Computed values

HfRu2Ti (space group P4/mmm)
functional: PET-OMat-S (machine-learned potential)
E_f: -0.7 eV per atom

Rh4CuAl5 (space group No. 187)
functional: MACE-MPA-0 (machine-learned potential)
minimum optical phonon frequency ω_min at the Γ point (imaginary modes negative): 51.04 cm^-1

cubic BAs (space group F-43m), +1.6% uniaxial strain along [110], other dimensions held
functional: r2SCAN
strain energy E_s: 3.495 meV per atom
σ (uniaxial, tension positive): 5.111 GPa

K4H2SeSI2 (space group No. 6)
functional: PBEsol
incompressibility: 13 GPa